Relaxed structures from a DFT study of the reaction InCl(g) → InCl* (adsorption of a growth species) on clean InAs(111)B-2×2

They can include metastable forms and reference structures, such as a clean host or a free molecule. Learned potentials proposed many of the starting structures, and made any amorphous part.

A slab (As48ClH18In37), relaxed in r2SCAN+rVV10 with the first 45 atoms held:
104
Lattice="14.8993 0 0 7.4496 12.9031 0 0 0 27.5" pbc="T T F"
H 3.526 0.086 6
H 5.761 1.204 6
H 13.061 3.011 6
H 10.976 4.388 6
H 13.211 5.505 6
H 5.611 7.312 6
H 18.425 8.689 6
H 5.761 9.806 6
H 13.061 11.613 6
As 4.966 0 6.51
As 12.416 4.301 6.51
As 4.966 8.602 6.51
H 12.416 0 7.4
H 1.242 2.151 7.4
H 8.691 2.151 7.4
H 4.966 4.301 7.4
H 8.691 6.452 7.4
H 16.141 6.452 7.4
H 12.416 8.602 7.4
H 8.691 10.753 7.4
H 16.141 10.753 7.4
In 4.966 0 9.15
In 12.416 0 9.15
In 1.242 2.151 9.15
In 8.691 2.151 9.15
In 4.966 4.301 9.15
In 12.416 4.301 9.15
In 8.691 6.452 9.15
In 16.141 6.452 9.15
In 4.966 8.602 9.15
In 12.416 8.602 9.15
In 8.691 10.753 9.15
In 16.141 10.753 9.15
As 0 0 10.028
As 7.45 0 10.028
As 3.725 2.151 10.028
As 11.175 2.151 10.028
As 7.45 4.301 10.028
As 14.899 4.301 10.028
As 3.725 6.452 10.028
As 11.175 6.452 10.028
As 7.45 8.602 10.028
As 14.899 8.602 10.028
As 11.175 10.753 10.028
As 18.624 10.753 10.028
In 7.379 4.287 12.634
In 3.753 6.418 12.646
In 14.812 8.632 12.624
In 22.288 12.88 12.617
In 11.219 2.111 12.666
In 3.821 2.213 12.67
In 14.889 4.276 12.692
In 11.227 6.48 12.653
In 7.403 8.599 12.691
In 11.261 10.72 12.654
In 18.684 10.836 12.67
In 14.876 12.895 12.734
As 2.503 0.012 13.191
As 17.371 8.633 13.192
As 9.927 4.303 13.275
As 9.93 8.613 13.524
As 13.68 2.112 13.603
As 2.488 4.301 13.603
As 6.186 6.438 13.6
As 13.686 6.455 13.588
As 9.926 0.022 13.669
As 6.248 2.155 13.727
As 13.661 10.732 13.743
As 6.223 10.757 13.667
In 2.53 0.021 15.726
In 17.374 8.656 15.727
In 9.951 4.335 15.832
In 13.619 6.555 16.235
In 10.042 8.617 16.187
In 13.615 1.929 16.26
In 2.705 4.307 16.296
In 6.033 6.305 16.255
In 21.004 10.949 16.344
In 10.147 0.092 16.391
In 6.183 2.384 16.432
In 13.556 10.582 16.468
As 12.42 4.243 16.793
As 8.635 6.43 16.78
As 1.34 2.041 16.893
As 16.233 6.586 16.869
As 19.719 8.632 16.9
As 8.768 10.895 16.868
As 4.86 0.017 16.964
As 16.205 10.671 16.961
As 8.827 2.381 17.167
As 12.299 8.423 17.516
As 12.449 0.026 17.625
As 4.95 4.354 17.621
As 1.747 1.234 19.17
As 11.961 3.987 19.167
As 8.633 5.903 19.155
As 16.658 7.336 19.161
As 18.82 8.579 19.177
As 16.662 9.828 19.216
As 9.206 11.64 19.16
As 11.357 12.893 19.219
As 9.483 3.529 19.308
In 11.225 6.56 19.479
Cl 11.881 7.718 21.438

A slab (As48ClH18In37), relaxed in r2SCAN+rVV10 with the first 45 atoms held:
104
Lattice="14.8993 0 0 7.4496 12.9031 0 0 0 27.5" pbc="T T F"
H 3.526 0.086 6
H 5.761 1.204 6
H 13.061 3.011 6
H 10.976 4.388 6
H 13.211 5.505 6
H 5.611 7.312 6
H 18.425 8.689 6
H 5.761 9.806 6
H 13.061 11.613 6
As 4.966 0 6.51
As 12.416 4.301 6.51
As 4.966 8.602 6.51
H 12.416 0 7.4
H 1.242 2.151 7.4
H 8.691 2.151 7.4
H 4.966 4.301 7.4
H 8.691 6.452 7.4
H 16.141 6.452 7.4
H 12.416 8.602 7.4
H 8.691 10.753 7.4
H 16.141 10.753 7.4
In 4.966 0 9.15
In 12.416 0 9.15
In 1.242 2.151 9.15
In 8.691 2.151 9.15
In 4.966 4.301 9.15
In 12.416 4.301 9.15
In 8.691 6.452 9.15
In 16.141 6.452 9.15
In 4.966 8.602 9.15
In 12.416 8.602 9.15
In 8.691 10.753 9.15
In 16.141 10.753 9.15
As 0 0 10.028
As 7.45 0 10.028
As 3.725 2.151 10.028
As 11.175 2.151 10.028
As 7.45 4.301 10.028
As 14.899 4.301 10.028
As 3.725 6.452 10.028
As 11.175 6.452 10.028
As 7.45 8.602 10.028
As 14.899 8.602 10.028
As 11.175 10.753 10.028
As 18.624 10.753 10.028
In 7.359 4.311 12.623
In 14.816 8.604 12.626
In 22.249 12.86 12.637
In 7.418 0 12.697
In 11.241 2.111 12.657
In 3.785 2.197 12.656
In 14.882 4.305 12.7
In 3.795 6.403 12.66
In 11.234 6.511 12.654
In 7.416 8.634 12.713
In 11.238 10.701 12.661
In 18.735 10.79 12.666
As 9.926 4.308 13.178
As 17.383 8.606 13.178
As 9.921 12.9 13.18
As 13.682 2.14 13.643
As 6.223 2.163 13.649
As 2.489 4.301 13.599
As 9.931 8.604 13.609
As 17.385 12.894 13.553
As 6.228 6.456 13.665
As 13.666 6.458 13.652
As 13.674 10.745 13.663
As 6.227 10.752 13.772
In 9.924 4.315 15.711
In 17.38 8.6 15.712
In 9.942 12.901 15.714
In 10.077 0.012 16.222
In 13.595 2.046 16.313
In 6.099 2.347 16.32
In 2.695 4.3 16.289
In 6.104 6.254 16.34
In 13.539 6.647 16.324
In 10.154 8.602 16.304
In 13.552 10.573 16.34
In 21.059 10.857 16.553
As 16.178 6.552 16.842
As 4.864 0.019 16.851
As 1.329 2.034 16.902
As 8.744 2.273 16.866
As 12.274 4.322 16.892
As 8.757 6.345 16.899
As 19.709 8.559 16.924
As 16.208 10.64 16.889
As 8.817 10.872 16.933
As 12.36 0.058 17.472
As 4.946 4.297 17.614
As 12.409 8.606 17.619
As 4.013 0.053 19.137
As 9.21 3.03 19.145
As 16.589 7.32 19.122
As 1.826 1.25 19.174
As 11.369 4.281 19.164
As 9.21 5.527 19.166
As 18.781 8.49 19.189
As 16.648 9.827 19.163
As 9.329 11.661 19.203
Cl 6.332 10.562 19.763
In 19.157 12.031 20.209

A slab (As48ClH18In37), relaxed in r2SCAN+rVV10 with the first 45 atoms held:
104
Lattice="14.8993 0 0 7.4496 12.9031 0 0 0 27.5" pbc="T T F"
H 3.526 0.086 6
H 5.761 1.204 6
H 13.061 3.011 6
H 10.976 4.388 6
H 13.211 5.505 6
H 5.611 7.312 6
H 18.425 8.689 6
H 5.761 9.806 6
H 13.061 11.613 6
As 4.966 0 6.51
As 12.416 4.301 6.51
As 4.966 8.602 6.51
H 12.416 0 7.4
H 1.242 2.151 7.4
H 8.691 2.151 7.4
H 4.966 4.301 7.4
H 8.691 6.452 7.4
H 16.141 6.452 7.4
H 12.416 8.602 7.4
H 8.691 10.753 7.4
H 16.141 10.753 7.4
In 4.966 0 9.15
In 12.416 0 9.15
In 1.242 2.151 9.15
In 8.691 2.151 9.15
In 4.966 4.301 9.15
In 12.416 4.301 9.15
In 8.691 6.452 9.15
In 16.141 6.452 9.15
In 4.966 8.602 9.15
In 12.416 8.602 9.15
In 8.691 10.753 9.15
In 16.141 10.753 9.15
As 0 0 10.028
As 7.45 0 10.028
As 3.725 2.151 10.028
As 11.175 2.151 10.028
As 7.45 4.301 10.028
As 14.899 4.301 10.028
As 3.725 6.452 10.028
As 11.175 6.452 10.028
As 7.45 8.602 10.028
As 14.899 8.602 10.028
As 11.175 10.753 10.028
As 18.624 10.753 10.028
In 7.358 4.299 12.629
In 14.809 8.606 12.63
In 22.269 12.898 12.627
In 11.212 2.077 12.665
In 3.798 2.199 12.654
In 14.887 4.312 12.698
In 3.791 6.409 12.657
In 11.24 6.496 12.656
In 7.433 8.598 12.7
In 11.252 10.705 12.655
In 18.667 10.824 12.667
In 14.903 12.901 12.712
As 2.484 -0.001 13.179
As 9.926 4.296 13.181
As 17.376 8.608 13.182
As 13.669 2.152 13.623
As 2.496 4.298 13.59
As 9.944 8.606 13.59
As 6.217 10.752 13.646
As 6.226 2.149 13.667
As 6.222 6.448 13.663
As 13.67 6.456 13.665
As 13.677 10.752 13.674
As 17.381 12.902 13.689
In 2.496 0.003 15.712
In 9.927 4.302 15.715
In 17.369 8.603 15.717
In 13.593 2.014 16.279
In 6.088 2.336 16.344
In 2.706 4.304 16.28
In 6.103 6.268 16.34
In 13.556 6.633 16.344
In 10.161 8.605 16.277
In 21.044 10.862 16.318
In 13.552 10.561 16.355
In 17.503 12.895 16.457
As 8.764 6.37 16.848
As 1.325 2.047 16.872
As 8.734 2.298 16.919
As 12.281 4.299 16.898
As 16.21 6.534 16.85
As 19.717 8.587 16.907
As 16.189 10.598 16.94
As 8.78 10.862 16.881
As 12.287 12.9 16.905
As 12.46 0.004 17.484
As 4.95 4.306 17.616
As 12.398 8.592 17.619
As 1.747 1.256 19.149
As 9.224 5.626 19.127
As 16.667 7.265 19.137
As 3.907 0.009 19.172
As 9.141 3.135 19.186
As 11.359 4.32 19.171
As 18.799 8.555 19.18
As 16.624 9.764 19.209
As 9.2 11.662 19.155
Cl 17.117 12.894 19.825
In 11.978 1.023 20.237

A slab (As48ClH18In37), relaxed in r2SCAN+rVV10 with the first 45 atoms held:
104
Lattice="14.8993 0 0 7.4496 12.9031 0 0 0 27.5" pbc="T T F"
H 3.526 0.086 6
H 5.761 1.204 6
H 13.061 3.011 6
H 10.976 4.388 6
H 13.211 5.505 6
H 5.611 7.312 6
H 18.425 8.689 6
H 5.761 9.806 6
H 13.061 11.613 6
As 4.966 0 6.51
As 12.416 4.301 6.51
As 4.966 8.602 6.51
H 12.416 0 7.4
H 1.242 2.151 7.4
H 8.691 2.151 7.4
H 4.966 4.301 7.4
H 8.691 6.452 7.4
H 16.141 6.452 7.4
H 12.416 8.602 7.4
H 8.691 10.753 7.4
H 16.141 10.753 7.4
In 4.966 0 9.15
In 12.416 0 9.15
In 1.242 2.151 9.15
In 8.691 2.151 9.15
In 4.966 4.301 9.15
In 12.416 4.301 9.15
In 8.691 6.452 9.15
In 16.141 6.452 9.15
In 4.966 8.602 9.15
In 12.416 8.602 9.15
In 8.691 10.753 9.15
In 16.141 10.753 9.15
As 0 0 10.028
As 7.45 0 10.028
As 3.725 2.151 10.028
As 11.175 2.151 10.028
As 7.45 4.301 10.028
As 14.899 4.301 10.028
As 3.725 6.452 10.028
As 11.175 6.452 10.028
As 7.45 8.602 10.028
As 14.899 8.602 10.028
As 11.175 10.753 10.028
As 18.624 10.753 10.028
In 14.803 0.001 12.627
In 7.361 4.295 12.63
In 14.817 8.595 12.625
In 7.44 0.019 12.705
In 11.235 2.099 12.661
In 3.801 2.199 12.659
In 14.88 4.3 12.707
In 3.795 6.397 12.658
In 11.241 6.503 12.657
In 7.43 8.602 12.707
In 11.231 10.707 12.655
In 18.683 10.81 12.659
As 2.472 0.005 13.175
As 9.929 4.304 13.18
As 17.383 8.599 13.175
As 9.939 0.002 13.626
As 2.492 4.296 13.604
As 9.941 8.603 13.605
As 13.675 10.753 13.63
As 13.669 2.147 13.669
As 6.224 2.157 13.688
As 6.226 6.445 13.668
As 13.673 6.458 13.667
As 6.217 10.756 13.666
In 2.465 0 15.708
In 9.94 4.313 15.715
In 17.391 8.588 15.708
In 10.12 0.013 16.339
In 13.534 1.971 16.347
In 2.709 4.285 16.297
In 6.114 6.255 16.346
In 13.565 6.637 16.347
In 10.14 8.612 16.301
In 13.561 10.585 16.287
In 20.98 10.94 16.342
In 6.128 2.319 16.387
As 1.296 2.037 16.89
As 8.774 2.287 16.895
As 12.291 4.317 16.895
As 8.768 6.352 16.888
As 16.217 6.545 16.874
As 19.738 8.59 16.898
As 16.21 10.629 16.852
As 8.738 10.861 16.872
As 12.273 12.9 16.858
As 12.395 0.002 17.629
As 4.956 4.297 17.628
As 12.419 8.632 17.6
As 16.656 7.341 19.142
As 16.653 9.843 19.127
As 9.209 11.64 19.14
As 11.373 12.888 19.13
As 1.75 1.226 19.154
As 9.222 3.063 19.175
As 11.38 4.32 19.166
As 9.228 5.563 19.161
As 18.813 8.578 19.161
Cl 7.477 0.049 19.441
In 13.729 10.865 20.229

A slab (As48ClH18In37), relaxed in r2SCAN+rVV10 with the first 45 atoms held:
104
Lattice="14.8993 0 0 7.4496 12.9031 0 0 0 27.5" pbc="T T F"
H 3.526 0.086 6
H 5.761 1.204 6
H 13.061 3.011 6
H 10.976 4.388 6
H 13.211 5.505 6
H 5.611 7.312 6
H 18.425 8.689 6
H 5.761 9.806 6
H 13.061 11.613 6
As 4.966 0 6.51
As 12.416 4.301 6.51
As 4.966 8.602 6.51
H 12.416 0 7.4
H 1.242 2.151 7.4
H 8.691 2.151 7.4
H 4.966 4.301 7.4
H 8.691 6.452 7.4
H 16.141 6.452 7.4
H 12.416 8.602 7.4
H 8.691 10.753 7.4
H 16.141 10.753 7.4
In 4.966 0 9.15
In 12.416 0 9.15
In 1.242 2.151 9.15
In 8.691 2.151 9.15
In 4.966 4.301 9.15
In 12.416 4.301 9.15
In 8.691 6.452 9.15
In 16.141 6.452 9.15
In 4.966 8.602 9.15
In 12.416 8.602 9.15
In 8.691 10.753 9.15
In 16.141 10.753 9.15
As 0 0 10.028
As 7.45 0 10.028
As 3.725 2.151 10.028
As 11.175 2.151 10.028
As 7.45 4.301 10.028
As 14.899 4.301 10.028
As 3.725 6.452 10.028
As 11.175 6.452 10.028
As 7.45 8.602 10.028
As 14.899 8.602 10.028
As 11.175 10.753 10.028
As 18.624 10.753 10.028
In 14.803 -0.001 12.627
In 7.368 4.309 12.625
In 14.811 8.609 12.63
In 11.234 2.094 12.659
In 3.782 2.198 12.655
In 14.879 4.301 12.707
In 3.792 6.402 12.657
In 11.245 6.507 12.658
In 7.431 8.603 12.707
In 11.251 10.706 12.659
In 18.685 10.806 12.661
In 14.89 12.884 12.705
As 9.934 4.305 13.175
As 17.378 8.6 13.18
As 9.921 12.899 13.175
As 6.226 2.15 13.629
As 2.491 4.3 13.605
As 9.942 8.607 13.604
As 17.389 12.901 13.626
As 13.667 2.147 13.666
As 6.223 6.445 13.668
As 13.676 6.458 13.668
As 13.673 10.746 13.689
As 6.22 10.755 13.668
In 2.466 0.002 15.708
In 9.941 4.316 15.708
In 17.389 8.593 15.714
In 13.529 1.964 16.343
In 6.114 2.32 16.286
In 2.69 4.292 16.3
In 6.114 6.267 16.347
In 13.565 6.649 16.346
In 10.159 8.619 16.296
In 20.986 10.933 16.345
In 17.569 12.89 16.34
In 13.576 10.585 16.388
As 4.824 0.005 16.858
As 1.288 2.043 16.873
As 8.762 2.275 16.853
As 12.289 4.314 16.898
As 8.766 6.359 16.874
As 16.219 6.552 16.887
As 19.74 8.588 16.895
As 16.223 10.617 16.895
As 8.746 10.867 16.888
As 4.968 4.271 17.6
As 12.406 8.605 17.629
As 19.845 12.899 17.629
As 3.923 0.013 19.13
As 1.759 1.263 19.14
As 9.203 3.061 19.127
As 9.206 5.563 19.142
As 11.362 4.326 19.161
As 16.679 7.34 19.161
As 18.83 8.585 19.166
As 16.671 9.84 19.175
As 9.199 11.676 19.154
Cl 14.929 12.853 19.442
In 6.267 2.031 20.223

A slab (As48ClH18In37), relaxed in r2SCAN+rVV10 with the first 45 atoms held:
104
Lattice="14.8993 0 0 7.4496 12.9031 0 0 0 27.5" pbc="T T F"
H 3.526 0.086 6
H 5.761 1.204 6
H 13.061 3.011 6
H 10.976 4.388 6
H 13.211 5.505 6
H 5.611 7.312 6
H 18.425 8.689 6
H 5.761 9.806 6
H 13.061 11.613 6
As 4.966 0 6.51
As 12.416 4.301 6.51
As 4.966 8.602 6.51
H 12.416 0 7.4
H 1.242 2.151 7.4
H 8.691 2.151 7.4
H 4.966 4.301 7.4
H 8.691 6.452 7.4
H 16.141 6.452 7.4
H 12.416 8.602 7.4
H 8.691 10.753 7.4
H 16.141 10.753 7.4
In 4.966 0 9.15
In 12.416 0 9.15
In 1.242 2.151 9.15
In 8.691 2.151 9.15
In 4.966 4.301 9.15
In 12.416 4.301 9.15
In 8.691 6.452 9.15
In 16.141 6.452 9.15
In 4.966 8.602 9.15
In 12.416 8.602 9.15
In 8.691 10.753 9.15
In 16.141 10.753 9.15
As 0 0 10.028
As 7.45 0 10.028
As 3.725 2.151 10.028
As 11.175 2.151 10.028
As 7.45 4.301 10.028
As 14.899 4.301 10.028
As 3.725 6.452 10.028
As 11.175 6.452 10.028
As 7.45 8.602 10.028
As 14.899 8.602 10.028
As 11.175 10.753 10.028
As 18.624 10.753 10.028
In 14.801 0.041 12.637
In 7.367 4.3 12.626
In 14.808 8.593 12.624
In 7.418 0 12.697
In 11.283 2.114 12.665
In 3.789 2.204 12.661
In 14.866 4.272 12.713
In 3.784 6.394 12.655
In 11.244 6.501 12.66
In 7.432 8.598 12.7
In 11.236 10.707 12.656
In 18.691 10.793 12.657
As 2.472 0.004 13.18
As 9.934 4.297 13.179
As 17.375 8.596 13.178
As 9.935 0.009 13.554
As 2.482 4.3 13.61
As 9.939 8.602 13.6
As 6.233 10.762 13.642
As 6.225 2.157 13.663
As 6.216 6.445 13.653
As 13.677 6.447 13.666
As 13.673 10.74 13.651
As 13.677 2.151 13.767
In 2.493 0.007 15.715
In 9.93 4.308 15.713
In 17.373 8.593 15.71
In 17.528 12.894 16.223
In 6.102 2.33 16.34
In 2.702 4.301 16.305
In 6.088 6.256 16.324
In 13.556 6.649 16.341
In 10.144 8.606 16.291
In 13.547 10.557 16.324
In 21.046 10.857 16.312
In 13.607 2.045 16.542
As 8.727 6.355 16.842
As 1.363 2.033 16.933
As 8.759 2.265 16.887
As 12.261 4.343 16.924
As 16.208 6.561 16.898
As 19.723 8.582 16.89
As 16.193 10.633 16.869
As 8.779 10.872 16.901
As 12.312 12.886 16.855
As 19.811 12.846 17.472
As 4.959 4.296 17.619
As 12.395 8.605 17.615
As 9.14 5.585 19.122
As 16.663 9.874 19.148
As 11.456 12.855 19.14
As 1.872 1.243 19.204
As 9.198 3.077 19.162
As 11.331 4.411 19.189
As 16.662 7.377 19.166
As 18.82 8.622 19.162
As 9.271 11.655 19.174
Cl 13.775 2.34 19.778
In 11.705 0.865 20.213
